Computed values

CoV5O12 [P1] by r2SCAN+U -> hole mass (at 8° from [011]) 1.8 m_e, hole mass (along [01−1]) 2.4 m_e, hole mass (at 8° from the normal to the bc plane) 10 m_e
Mg5(BO3)3F [Pnma] by r²SCAN -> elastic constant (C11) 210 GPa, elastic constant (C12) 79.6 GPa, elastic constant (C13) 73.0 GPa, elastic constant (C22) 237 GPa, elastic constant (C23) 70.8 GPa, elastic constant (C33) 313 GPa
RbTl2LaCl6 [R3] by r2SCAN+rVV10 shifted to the HSE06 gap -> refractive index at 589 nm (across c) 1.81, refractive index at 589 nm (along c) 1.79
BaZrTeO6 [P-31c] by r²SCAN -> shear modulus 38.0 GPa, Young's modulus 99.8 GPa, Poisson ratio 0.31, density 5.15 g/cm³, hydrostatic bulk modulus 79.3 GPa, universal anisotropy index 1.3
Y4IrIn3 [P4/mmm] by r²SCAN -> states at the Fermi level per eV per atom of its element (Y 4d) 0.46, states at the Fermi level per eV per atom of its element (Ir 5d) 0.74, states at the Fermi level per eV per atom of its element (In 5s) 0.040, states at the Fermi level per eV per atom of its element (In 5p) 0.25
Nb2RhAu2 [Immm] by r²SCAN -> resistivity times mean free path along worst axis 22.7 ×10⁻¹⁶ Ω m²
RbK3S2 [Pmc21] by HSE -> calculated least direct gap 3.41 eV, calculated band gap with spin-orbit coupling 3.40 eV
C10H6Cu3N16O4 [P21/c] by HSE -> calculated band gap 2.92 eV
Ag5GeO4 [P21/c] by r²SCAN -> field gradient Vzz (Ge) 2.05 ×10²¹ V/m², field gradient's asymmetry (Ge) 0.22, quadrupole coupling size (Ge) 9.71 MHz, highest NQR line (Ge) 1.61 MHz
ScMg2Pt3 [P4/mmm] by r²SCAN -> width of hyperbolic range 0.00 eV, mean interband ε2 from 800 to 2500 nm 33
RuIr5Ga4 [P4/mmm] by r²SCAN (remark: metallic, and in good metals electrons carry most of the heat) -> bulk over shear modulus 2.59, longitudinal sound speed 4.97 km/s, transverse sound speed 2.51 km/s, mean sound speed 2.81 km/s, Debye temperature 348 K, minimum lattice thermal conductivity 0.96 W/(m K)
Mn3Cr3Te8 [R-3m] by r2SCAN+rVV10 -> sizes of spin moments (with spin-orbit coupling, Mn) 4.26 μB, sizes of spin moments (with spin-orbit coupling, Cr) 3.30 μB, net spin moment (with spin-orbit coupling) 23.04 μB per formula unit